DFT results

Within DFT (r2SCAN), an O atom (bonded to 1 In, 1 Ga and 1 Zn at 1.82 to 2.10 Å) in low-density amorphous structure of InGaZnO4 at 5.53 grams per cubic centimetre (defect-free quenched configuration #2) (remark: such values missed their lab check; a learned potential made the glass; the sign means little, as η is near 1) is found to have a C_Q (e²qQ/h) of ¹⁷O of 4.94 MHz and an EFG asymmetry parameter η of 0.93.